an extra Cu atom in hydrogenated amorphous silicon carbide (SiC:H) with 42% H, charge +1, mean over cells' lowest sites by r2SCAN (remark: the glass is a bond-switching model) => net spin moment 0 μB